First-principles data

| crystal | case | functional | remark | result |
|---|---|---|---|---|
| AlI(a) → Al(a) + I(a) dissociation step on the Mo(111) facet | - | rev-vdW-DF2 | this method puts whole depositions too far uphill | ΔrE for separately adsorbed species -0.70 eV |
| gas-phase dissociative electron attachment e⁻ + Mg(NEt2)(OH) → Mg(OH)⁻ + NEt2 | - | B2GP-PLYP-D3(BJ)//ωB97X-D3(BJ) | not checked against measurements | thermochemical reaction threshold ΔE(0 K) 1.95 eV |
| Si (Fd-3m) with Sb on 0.781% of the Si sites (3.9×10²⁰ cm⁻³) | periodic array of neutral dopants, at the undoped r2SCAN lattice, no spin-orbit coupling | r2SCAN | not checked against measurements | Fermi level position above the CBM (pristine host, same electron density, compensating jellium) 0.163 eV |
| 4H-SiC (P63mc) at a substitutional B doping level of 3.8×10²⁰/cm³ (0.781% of Si lattice sites) | ordered array of neutral impurities on hexagonal (h) sites, 4 nearest-neighbor C, pure host's r2SCAN lattice, local symmetry 3m, spin-orbit coupling neglected | r2SCAN | the same calculation in HSE06 missed its lab check; another form is close in energy, and other methods may prefer it | calculated ΔEg (undoped host, same hole density, jellium background) 0.010 eV; m*_opt (undoped host + jellium, same hole concentration) 1.19 m₀; unscreened intraband plasma energy ħω_p of the undoped host cell charged with an equal number of holes in jellium 0.662 eV |